Formula; System; Theory; Remark; Solute segregation energy from its most stable site in bulk Cu to the most favourable segregation site (negative for exothermic segregation) [eV]
Cl solute at the Σ19(331)[1-10] STGB in fcc Cu; 0.9 solute atoms/nm²; DFT-r2SCAN; this method missed its lab check; -1.02